First-principles data

The (11-20) surface of BeGeAs2 [R3m] (5.7 Å film) was studied in rev-vdW-DF2 (remark: doubtful: it includes the strain energy of another functional's geometry), where its γ_surf equals 0.92 J/m^2.
Within r2SCAN, rhombohedral ordered In₀.₈Ga₀.₂As(112̄0) [R3m, #160] (6.4 Å slab) is found to have a VBM depth below vacuum of 5.14 eV.
The V_Cu⁰ defect in cubic Mn₆FeCu [Pm3̄, #200] (32-atom supercell, referenced to the pure elements) was studied in r2SCAN (remark: doubtful: it includes the strain energy of another functional's geometry), where its formation energy equals 1.21 eV.
Within PBE+D3(BJ), trigonal Ga₂AlN₂As [P3m1, #156] is found to have a density of electronic states g(E) within roughly 0.4 eV on either side of the Fermi level of 0.144 states/eV per atom.